Calculated properties

compound; space group; system; method; remark; result
orthorhombic ScPdGa; No. 62; r2SCAN structure, axes b < a < c; LAK + Boltzmann transport with a constant mean free path; "the same calculation in r2SCAN missed its lab check; a component's sign depends on the scattering that is assumed; so anisotropic that a polycrystal's value can lie far from the mean"; "ordinary weak-field Hall coefficient at 295 K (negative if electron-like) (field along a) 3.83 ×10⁻¹⁰ m³/C; ordinary weak-field Hall coefficient at 295 K (negative if electron-like) (field along b) -0.377 ×10⁻¹⁰ m³/C; ordinary weak-field Hall coefficient at 295 K (negative if electron-like) (field along c) -0.703 ×10⁻¹⁰ m³/C; ordinary weak-field Hall coefficient at 295 K (negative if electron-like) (averaged over directions) 0.918 ×10⁻¹⁰ m³/C"
gas-phase abstraction Rh(acac)(cod) + OH → Rh(CH3C(O)CHC(CH2)O)(cod) + H2O; -; acac: acetylacetonate, cod: 1,5-cyclooctadiene; transition-state theory with Eckart tunneling on PBE0-D3(BJ)//ωB97X-D3(BJ); "not checked against measurements; part of the path wasn't followed, so the barrier may be higher; overstated, as the saddle lies below the reactants"; "log10 of the rate constant in cm³ molecule⁻¹ s⁻¹ (100 °C, high-pressure limit) -12.7; log10 of the rate constant in cm³ molecule⁻¹ s⁻¹ (200 °C, high-pressure limit) -12.9; log10 of the rate constant in cm³ molecule⁻¹ s⁻¹ (300 °C, high-pressure limit) -13.1; log10 of the rate constant in cm³ molecule⁻¹ s⁻¹ (400 °C, high-pressure limit) -13.1"
W(110) with 3.5 O/nm² on the terrace; -; etch step *WO + *O → WO2(g) (the W is an adatom, and takes O from the terrace), 1.13 nm² cell; transition-state theory on RPBE//r2SCAN+rVV10; "not checked against measurements; the products lie above the transition state"; "log10 of the rate constant of crossing the barrier in s⁻¹ (25 °C) 2.6; log10 of the rate constant of crossing the barrier in s⁻¹ (250 °C) 7.1; log10 of the rate constant of crossing the barrier in s⁻¹ (600 °C) 9.5"
m-HfO2; -; H(i)-V(O), charge -1, on the O site with 4 Hf at 2.14 to 2.25 Å, atom: Hf with 1 H at 1.97 Å and 6 O at 2.07 to 2.28 Å, 2.0 Å from the defect; r2SCAN ΔSCF; "such values missed their lab check, which had only other elements; the frozen core may make Hf's shifts 10 to 20% too large"; "core-level Hf 4f binding-energy shift (relative to the perfect crystal) -1.21 eV; initial-state part of the Hf 4f shift (relative to the perfect crystal) -0.63 eV; final-state (screening) part of the Hf 4f shift (relative to the perfect crystal) -0.58 eV"
the gas-phase dissociation GeH2Cl → GeHCl + H; -; -; ωB97M-V//ωB97X-D3(BJ); not checked against measurements; bond dissociation energy at 0 K 1.84 eV
the aqueous oxidation of the Ge-Ge bond of GeH(GeH3)(OH)-GeH3 (a cluster model of germanium) by peracetic acid; -; 3 further explicit waters, etchant at 1 mol/L, multistep oxidation; PBE0-D3(BJ)/SMD//B3LYP-D4; "this method missed its lab check; the change with temperature is unreliable; ωB97M-V's barriers for Ge and SiGe are far above those from measured etch rates"; log10 of the Eyring rate per bond in s⁻¹ (80 °C, 1 mol/L of etchant) -2.4
polar Pca2₁ phase of Hf0.5Zr0.5O2 with 6.25 cat.% Ce; -; (001) film at 0% biaxial strain, one quasi-random Hf15Zr15Ce2O64 cell, uniform polarization reversal with the polar and spacer layers swapping roles; r2SCAN+rVV10; not checked against measurements; "switching barrier 53.0 meV per formula unit; energy of the reversed state relative to the start, with the dopants left in place -0.3 meV per formula unit; spontaneous polarization (half the charge switched along c) 51.3 μC/cm²"
amorphous SiO2; -; reaction Si-O + CH3OH → Si-OCH3 + H-O of one molecule with one Si-O bond, at one 1.64 Å bond picked for a low transition state, with the attacked Si bonded to 4 O, and the leaving O to 2 Si at an angle of 128° to the bond; r2SCAN on r2SCAN+rVV10 geometries; "not checked against measurements; a learned potential made the glass"; energy of the molecule beside the bond before it reacts (relative to the free gas and the empty glass) 0.02 eV
amorphous 2:1:2 indium-gallium-zinc oxide; -; "O atom (bonded to 3 In and 1 Ga; 2.70 Å from the defect) at an O vacancy (charge +2; the missing O was bonded to 3 In and 1 Zn; nearest metals In at 2.1 Å, Zn at 2.1 Å, In at 2.3 Å, In at 2.7 Å and In at 3.3 Å)"; HSE06 on r2SCAN geometries; "such values missed their lab check; a learned potential made the glass"; quadrupole coupling C_Q of ¹⁷O 2.62 MHz
Ir(111)-(2×2) with 0.25 ML of O in fcc sites; -; "surface Ir atom (bonded to 9 Ir, and to C of the adsorbate; 1.1 Å below the adsorbate-free surface's top heavy atom) beside reacted CF (split into CO (with O from the slab, on Ir) and F (on Ir)), coverage 0.98 per nm²"; RPBE ΔSCF on r2SCAN+rVV10 geometries; "its lab check passed, but had no case like this; other products may be lower"; "core-level Ir 4f7/2 binding energy (from the Fermi level, calibrated to one measured line) 60.89 eV; core-level Ir 4f7/2 binding-energy shift (relative to the substrate's own line) 0.08 eV"
the first transition state in the aqueous cleavage of the Si-Si bond of Si(SiH3)(PH2)(OH)-SiH3 (a cluster model of silicon with phosphorus) by water; -; "3 further explicit waters, in pure water, associative path; at this point: Si-O forms and 2 H transfers"; B3LYP-D4/C-PCM; -; "Si-Si distance (bond to the leaving group) 2.350 Å; magnitude of the imaginary frequency 411 cm-1; Si-O distance (forming bond) 1.767 Å; angle between the forming bond and the bond to the leaving group 98 degrees"
MoO(OH)Cl2 adsorbed on the Mo(110) surface; -; -; optB88-vdW//rev-vdW-DF2; the same calculation in rev-vdW-DF2 missed its lab check; formation energy (against Mo(s), HCl(g), H2O(g) and H2(g)) -5.44 eV